First-principles data

EuAg3Hg2 (Cmmm) by SevenNet-0 (machine-learned potential) → bulk modulus 59 GPa
Sb2SSeI2 (P2_1/m) by PET-MAD-S 1.6+D3(BJ) (machine-learned potential) → bulk modulus 20 GPa
InB2As3 (P3m1) by LDA → density of states within about 0.2 eV of the Fermi level 0.298 states/eV per atom
Mn3TeO6 (R-3), biaxially strained by -1% in the (0001) plane by PBE (remark: not the ground state) → net moment 1.50 μB/atom
B2 RuSi, P = 6 GPa by PET-MAD-S 1.6 (machine-learned potential) (remark: without LO-TO splitting) → top optical phonon 268 cm-1
In3GaTe2Se2, sheet, +1% uniaxial strain in its plane, at right angles to a shortest lattice vector by HSE06 (remark: doubtful) → ionization energy 6.08 eV
Ag2Cu3Al5 (C2/m), +6.75% shear strain between [001] and [010] by PBEsol → density of states within about 0.2 eV of the Fermi level 0.219 states/eV per atom, energy relative to the unstrained cell 13.33 meV/atom, shear stress 4.098 GPa
Ru2LaKSe6 (P4/mmm) by PBE → net moment 0.20 μB/atom